* orthorhombic BaBe2O3 (No. 63): r²SCAN volume per atom 13.6 Å3/atom
* tetragonal NaBa2Y2Os6Si6 (No. 139): r²SCAN shear elastic modulus 34 GPa, Young's modulus 80 GPa